{"compound": "SrMgNi₄Sn₂", "space_group": "R-3m", "method": "SevenNet-l3i5 (machine-learned potential)", "B0 [GPa]": 76}
{"compound": "Al₆PAs₅", "space_group": "R3", "method": "r²SCAN", "B0 [GPa]": 79}
{"compound": "BaMgS₂", "space_group": "Pmmn", "method": "PBEsol", "B0 [GPa]": 53}
{"compound": "LaNiPd₃In", "space_group": "R3m", "method": "PET-OMat-S (machine-learned potential)", "B0 [GPa]": 110}
{"compound": "BeZn2Te2Se", "space_group": "Cm", "method": "r²SCAN", "B0 [GPa]": 57}
{"compound": "SiGe", "space_group": "Pnnm", "method": "r²SCAN", "B0 [GPa]": 85}
{"compound": "Ta₂WSiC₄", "space_group": "P3m1", "method": "PET-OMAD-S (machine-learned potential)", "B0 [GPa]": 225}
{"compound": "La₄Bi₃Te", "space_group": "P2/c", "method": "PBEsol", "B0 [GPa]": 55}
{"compound": "Gd2Ni8GaGe", "space_group": "Immm", "method": "PET-OMat-S (machine-learned potential)", "B0 [GPa]": 134}
{"compound": "Li₃NpSe₄", "space_group": "Fmmm", "method": "PBEsol", "B0 [GPa]": 42}
{"compound": "Ag₂ZnSiS₂Se₂", "space_group": "C2", "method": "PET-MAD-S 1.6 (machine-learned potential)", "B0 [GPa]": 58}
{"compound": "FeCo₃Pd", "space_group": "Imm2", "method": "EAM (force field)", "B0 [GPa]": 166}
{"compound": "Na2BeSnP2", "space_group": "P3m1", "method": "r²SCAN", "B0 [GPa]": 43}
{"compound": "Sr2InBi5", "space_group": "I4/mmm", "system": "on the lattice of Ca2InBi5", "method": "r²SCAN", "B0 [GPa]": 53}
{"compound": "Fe₂Ni₃Pd₄", "space_group": "C2/m", "method": "PET-OMat-S (machine-learned potential)", "B0 [GPa]": 128}
{"compound": "MnNi₃Cu₃", "space_group": "I4mm", "method": "MACE-MPA-0 (machine-learned potential)", "B0 [GPa]": 153}
{"compound": "Ba2AlP2", "space_group": "Cmc21", "method": "PET-OMat-S (machine-learned potential)", "B0 [GPa]": 33}
{"compound": "TaMoC₂", "space_group": "P-6m2", "method": "HSE06", "B0 [GPa]": 349}
{"compound": "CaTi2In4", "space_group": "I4/mmm", "method": "PBEsol", "B0 [GPa]": 76}
{"compound": "MoAs", "space_group": "Cmcm", "system": "on the lattice of NbAs", "method": "PBEsol", "B0 [GPa]": 134}
{"compound": "Hf₂InN", "space_group": "R-3m", "method": "PET-OMat-S (machine-learned potential)", "B0 [GPa]": 138}
{"compound": "Zr₅TaSi₄", "space_group": "P4/m", "method": "PET-OMAD-S (machine-learned potential)", "B0 [GPa]": 131}
{"compound": "Nb₆FePd", "space_group": "Pm-3", "method": "r²SCAN", "B0 [GPa]": 203}
{"compound": "RbNaRuF6", "space_group": "P312", "method": "PBEsol", "B0 [GPa]": 22}
{"compound": "LuCu₆N₈", "space_group": "Fm-3m", "system": "lattice fixed to that of LuCu₆O₈", "method": "PBEsol", "B0 [GPa]": 130}
{"compound": "ordered Ga₀.₇₅Al₀.₂₅P₀.₂₅As₀.₇₅", "space_group": "P3m1", "method": "PBEsol", "B0 [GPa]": 73}
{"compound": "MoMg₆", "space_group": "Fm-3m", "method": "PET-OMat-S (machine-learned potential)", "B0 [GPa]": 45}
{"compound": "Mo₂NbW₅", "space_group": "Cmmm", "system": "lattice fixed to that of Ta₂NbW₅", "method": "PBEsol", "B0 [GPa]": 260}
{"compound": "Sr₃Ta₂TiO₉", "space_group": "P-3m1", "method": "HSE06", "B0 [GPa]": 191}
{"compound": "rutile niobium(IV) oxide", "space_group": "P4₂/mnm", "method": "HSE06", "B0 [GPa]": 270, "experimental value": "NbO2 (tetragonal, I41/a): bulk modulus = 235.8 GPa (298 K, adiabatic, Hill average from single-crystal constants, ultrasonic pulse)"}
{"compound": "columbium", "space_group": "Fd-3m", "method": "ADP (force field)", "B0 [GPa]": 163, "experimental value": "Nb (Im-3m): bulk modulus = 170.2 GPa (300 K)"}
{"compound": "Hf₂Nb₂Si₃", "space_group": "C2/m", "method": "PET-MAD-S 1.6 (machine-learned potential)", "B0 [GPa]": 143}